| crystal | space group | case | functional | remark | result |
|---|---|---|---|---|---|
| non-crystalline In–Ga–Zn oxide with [In]:[Ga]:[Zn] = 2:1:2 | - | Zn atom (bonded to 4 O at 1.91 to 2.02 Å) (the highest in coupling of 3 such), melt-quench model no. 6, without defects | LAK on r²SCAN geometries | such values missed their lab check; a learned potential made the glass | ⁶⁷Zn C_Q 18.0 MHz |
| otherwise H-covered cubic SiC(001)-2×1 (3C polytype) | - | reaction SiH3CH3(g) → SiH2CH3* + H* (dissociative adsorption) at the two atoms of one dimer (bare Si and bare Si), 1.52 nm² simulation cell | r²SCAN+rVV10 | - | ZPE correction to the activation barrier, relative to the adsorbed state -0.04 eV; ZPE correction to the apparent activation barrier, measured from the separated reactants 0.02 eV; zero-point energy correction to the adsorption energy before reaction 0.06 eV; ZPE(product) − ZPE(separated reactants) 0.10 eV |
| ZB GaAs | - | pair made of a substitutional tellurium impurity at the arsenic site and a substitutional nitrogen impurity at the arsenic site, charge +1, Cs symmetry, local vibrational mode: the highest of 3, mainly a stretch of Ga-N | r2SCAN meta-GGA | - | Δω_harm (¹⁴N → ¹⁵N at the defect N) -15.3 cm⁻¹ |
| a-GaZnO (Ga:Zn = 2:1) | - | O atom (bonded to 2 Ga and 1 Zn; 2.95 Å from the defect) at an O vacancy holding one H (charge +1; as H on metal; the missing O was bonded to 3 Ga; nearest metals Ga at 1.8 Å, Ga at 1.9 Å, Ga at 2.9 Å, Ga at 3.5 Å and Zn at 3.5 Å) | r2SCAN meta-GGA | such values missed their lab check; a learned potential made the glass | ¹⁷O quadrupolar coupling constant C_Q 5.98 MHz; quadrupolar asymmetry parameter η_Q 0.10 |
| reaction Ir(Me-amd)(CO)2* → Ir(CO)2* + Me-amd* on Ir(111) precovered with 11.2 Al per nm² | - | 1.61 nm² cell, Me-amd: N,N'-dimethylacetamidinate | RPBE//rev-vdW-DF2 | the surface itself rearranges; the search may have missed a lower arrangement of the layer; it binds differently on the clean surface | transition-state energy relative to that on the clean surface, both referenced to the gas phase -1.33 eV |
| reaction Cu(hfac)(cod)* → Cu(hfac)* + cod* on Al-terminated θ-CuAl2(001) precovered with 13.7 H per nm² | - | 1.83 nm² cell, cod: 1,5-cyclooctadiene, hfac: hexafluoroacetylacetonate | rev-vdW-DF2 | this method missed its lab check on clean surfaces' barriers; the barrier may be too high, as the path starts above the reactants' lowest state; the surface itself rearranges; the layer rearranges into a higher form than its reference, and a lower one may exist; may include a further rebuilding of the surface; the path may rise further; any barrier to entering the layer is left out; only an estimate, as no saddle converged; further bonds break past the saddle | transition-state level on the energy profile, with the gas-phase reactant as zero -2.02 eV |
| zinc-blende AlAs | F-43m | Be on Al's site next to O on As's site, charge 0, C3v symmetry, local vibrational mode: the 3rd highest of 7 | RPBE at r²SCAN's lattice | may lie within the host's longitudinal optical band | harmonic frequency calculated in the 64-atom host supercell with one k-point 409 cm⁻¹ |
| carbon interfacial diffusion at the coincidence-lattice interface of Cu(111) against Si3N4(0001) in its β phase | - | commensurate 9:1 interface supercell, rotated 0°, Si3N4 strained -0.3%/-0.3% | DFT (PBEsol) | the same calculation in r2SCAN missed its lab check; an idealized interface | Q along [-101] (formation + migration) 1.62 eV; Q along [1-21] (formation + migration) 1.62 eV; activation energy difference relative to bulk diffusion, along the easiest direction 0.42 eV; activation enthalpy of s·δ·D_gb relative to volume diffusion, lowest-energy direction -0.57 eV |
| reaction Ru(PhEt)* → Ru(cyclo[C(CHCH3)CHCHCHCHCH])* + H* on Ru(10-11) | - | PhEt: ethylbenzene | harmonic transition-state theory on RPBE//rev-vdW-DF2 | an adsorbate's ring lies on the surface, and has nearly left its metal | lg(k_rev/s⁻¹) at 300 °C, site-normalised, unit coverages 5.7 |
| Si(100)-(2×1), with one Cl on each dimer atom | - | F atom (in F2Si; bonded to Si; one of 2 alike) of reacted SiF2 (turned into ClF2Si (with Cl from the slab, on Si)), coverage 0.85 per nm² | HSE06 ΔSCF on r²SCAN+rVV10 geometries | its lab check passed, but had no case like this; other products may be lower | binding energy E_b of the fluorine 1s level with respect to the vacuum level of the surface without adsorbates (calibrated to one measured line) 691.69 eV |
| breaking of the Si-O bond in a cluster model of SiO2, Si(OH)F2-OSiH3, on reaction with HF in the aqueous phase | - | 4 additional explicit water molecules, 1 M etchant, associative mechanism | ωB97M-V/SMD//B3LYP-D4 | this method missed its lab check; the change with temperature is unreliable | ΔG‡(80 °C, largest rise from reactants or any earlier minimum) 48.5 kJ mol⁻¹; lg(k/s⁻¹) per bond from Eyring theory at 80 °C and c(etchant) = 1 mol/L 5.7 |
| Nb | Im-3m | rhodium diffusing interstitially | r2SCAN meta-GGA | this method missed its lab check | highest transition-state energy, with the substitutional dopant as the zero of energy 3.33 eV |
| (001) face of germanium (2×1 structure, rest of the surface covered with H) | - | band of the symmetric Ge-B stretch of BH2 bonded to two Ge (one mode per cell) at the reacting site after the step B2H6(g) → BH3* + BH3(g) (at the two atoms of one dimer (bare Ge and bare Ge)), slab model with a cell area of 2.6 nm² | DFT (PBEsol) | the product may have lower forms | average length of the bonds undergoing the stretching vibration 2.163 Å |
| non-crystalline In–Ga–Zn oxide with [In]:[Ga]:[Zn] = 3:2:1 | - | O atom (bonded to 3 In and 2 Zn; 3.55 Å from the defect) at interstitial H (charge +1; as a hydroxyl; nearest metals In at 2.3 Å, In at 2.5 Å, In at 2.6 Å, Zn at 2.7 Å and In at 2.8 Å) | LAK on r²SCAN geometries | such values missed their lab check; a learned potential made the glass; the sign means little, as η is near 1 | ¹⁷O quadrupolar coupling constant C_Q -1.22 MHz |
| a-SiOₓ (x = 1.75, Si40O70 model) | - | one HF molecule | rev-vdW-DF2 on r²SCAN+rVV10 geometries | not checked against measurements; the glass is a bond-switching model | insertion energy at the most favorable site (from the gas phase, negative when bound, median across 5 cells) -0.45 eV |
| Cu | Fm-3m | ordered alloy with La substituting for 1 of 16 Cu atoms, neutral Im-3m Cu15La cell, [110] uniaxial tensile loading, all other stresses relaxed to zero | r2SCAN meta-GGA | - | ΔV/V_0 at 6.2% tensile strain 0.5 %; ΔV/V_0 at 7.5% tensile strain 0.5 % |
| amorphous SiO2 slab bearing 4.1 OH per square nanometer of surface | - | band of the bend of OH bonded to Si (mixed with the motion of the slab's own bonds; the 3rd highest in wavenumber of 3 such; one mode per cell) at the reacting site before the step O-H* + Hf(NEtMe)4 → O-Hf(NEtMe)3* + HNEtMe, slab model with a cell area of 1.5 nm² | DFT (PBEsol) | such values missed their lab check in r2SCAN+rVV10; one small patch, and a learned potential made the glass; less sure, as it couples to atoms that were held | harmonic frequency 814 cm⁻¹ |
| a-HfO2-coated MoS2 monolayer | - | Hf atom (bonded to 7 O at 2.06 to 2.27 Å; 3.0 Å from the defect's centre; 2.9 Å into the amorphous HfO2 from the interface) at interstitial H (charge +1; 5.4 Å into the amorphous HfO2 from the interface) in a stack | PBEsol ΔSCF on HSE06+D3(BJ) geometries | atoms' shifts narrowly missed their lab check; one small model of the interface; the frozen core made Hf's shifts 21% too large in test molecules | change in the same atom's Hf 4f binding energy on introducing the defect 0.39 eV; initial-state component of the Hf 4f CLS vs. the same atom in the defect-free cell 0.39 eV; Hf 4f ΔBE, final-state part (with defect minus without, same atom) 0.00 eV |
| hydroxylated monoclinic-phase ZrO2 (001), bridging OH site density 7.5 per nm² | - | reaction O-Hf(NMe2)3* + H2O → O-Hf(NMe2)2(OH)* + HNMe2 (co-reactant's ligand exchange; following O-H* + Hf(NMe2)4 → O-Hf(NMe2)3* + HNMe2; the grafted Hf is bonded to two O and one OH of the surface), 1.07 nm² simulation cell | rev-vdW-DF2//r²SCAN+rVV10 | r2SCAN+rVV10 missed its lab check on barriers; the path ends above the lowest product, and the step's own rise may be far lower | maximum uphill energy along the full pathway through desorption, from any state to any later one 0.94 eV |
| rutile-structured TiO2 with Sb-for-Ti and N-for-O substitutions (1 and 1, respectively, per 16-f.u. supercell) | - | energetically lowest arrangement found, zero-stress geometry, Fmm2, a_rutile ≤ b_rutile (ideal rutile cell) | PBEsol on r²SCAN+rVV10 geometries | not checked against measurements | ⟨Z*_aa⟩ of Ti 6.08 e; mean titanium dynamical effective charge along the b axis 6.08 e; site-averaged BEC of Ti along c 7.52 e; ⟨Z*_aa⟩ of Sb 5.87 e; mean antimony dynamical effective charge along the b axis 5.87 e; site-averaged BEC of Sb along c 5.91 e |
| Hf(NMe2)4 adsorbed on fluorinated anatase TiO2(001), with 4.7 terminal F per nm² | - | coverage 0.78 per nm², intact | rev-vdW-DF2//r²SCAN+rVV10 | not checked against measurements; the real surface's reconstruction is left out; at best metastable, as a reacted form is lower in r2SCAN+rVV10 | adsorption energy, defined as E(adsorbate/surface) − E(surface) − E(free adsorbate) -2.37 eV |
| C_i near the a-HfO2/a-InGaZn4O7 interface | - | 0.4 Å into the amorphous HfO2 from interface 2, bonded to 3 O at charge +4, bonded to 2 O + 1 Zn at charge +2, Fermi level at the VBM of amorphous InGaZn4O7, against graphite | r2SCAN meta-GGA | one site in one model; not converged with the cell's size; its depth differs with its charge; not checked against measurements | formation energy of the +4 charge state -5.65 eV |
| an extra O atom in amorphous Ni60Nb40 | - | in one cell, at the highest saddle of the easiest endless path, with nearby atoms Nb 1.96, Ni 1.97, Nb 2.01, Ni 2.09, Nb 2.19 Å away, without zero-point energy | RPBE on rescaled r²SCAN geometries | not checked against measurements; for H in metallic glasses such barriers are mostly above the measured ones; a learned potential made the glass | activation energy of permeability (per atom, from triplet-state O2 gas) -1.28 eV; activation energy for diffusion 1.71 eV |
| SiO2 film on Si3N4 | - | Si atom (bonded to 3 O at 1.59 to 1.83 Å and 1 N at 1.67 Å; 2.5 Å from the defect's centre; 1.2 Å into the amorphous SiO2 from the interface) at an O vacancy (charge +2; 0.2 Å into the amorphous SiO2 from the interface) in a stack | HSE06 ΔSCF | atoms' shifts narrowly missed their lab check; one small model of the interface; the defect has rebonded away from its first site; the frozen core made Si's shifts 12% too large in test molecules; includes this model's interface dipole | Si 2p binding energy shift relative to the average inside the defect-free amorphous Si3N4 3.22 eV |